- the gas-phase reaction TaCl(OiPr)4 → TaCl(OiPr)3 + OiPr: PBE0-D3(BJ) (remark: not checked against measurements) BDE_298 422.7 kJ/mol, reaction entropy at 298 K and 1 bar 197 J/(mol K)
- the gas-phase reaction ScCl2(NHtBu) → ScCl2 + NHtBu: ωB97M(2)//PBE0-D3(BJ) (remark: not checked against measurements) BDE_298 406.8 kJ/mol
- gas-phase reaction CoCp(CO)(thf) → CoCp(thf) + CO, thf: tetrahydrofuran: ωB97M-V//PBE0-D3(BJ) (remark: this method missed its lab check; the functionals disagree widely; a ground state's spin is unsure) BDE_298 116.1 kJ/mol, reaction Gibbs free energy at 298 K and 1 bar 70 kJ/mol, reaction Gibbs free energy at 500 K and 1 bar 37 kJ/mol, reaction Gibbs free energy at 700 K and 1 bar 5 kJ/mol
- gas-phase reaction Pd(PMe3)3 → Pd(PMe3)2 + PMe3: ωB97M(2)//PBE0-D3(BJ) (remark: not checked against measurements) BDE_298 87.9 kJ/mol
- the gas-phase reaction YCl3(NH2Me) → YCl3 + MeNH2: ωB97M(2)//PBE0-D3(BJ) (remark: not checked against measurements) BDE_298 157.4 kJ/mol
- the gas-phase reaction SiCl4(PMe3) → SiCl4 + PMe3: r2SCAN-D4//PBE0-D3(BJ) (remark: not checked against measurements) BDE_298 22.7 kJ/mol
- gas-phase reaction SbH2(iPr) → SbH2 + iPr: ωB97M(2)//PBE0-D3(BJ) BDE_298 220.6 kJ/mol
- the gas-phase reaction TaCl4(Me-amd) → TaCl3(Me-amd) + Cl, Me-amd: N,N'-dimethylacetamidinato: CCSD(T)//PBE0-D3(BJ) BDE_298 372.9 kJ/mol